Calculated properties

## Ru solute at the fcc Cu Σ5 (001) twist boundary, substituting for Cu, 1.56 solute atoms per nm²
r2SCAN results
remark: the functionals differ on the solute's moment
magnetic moment of the Ru impurity: 1.00 Bohr magnetons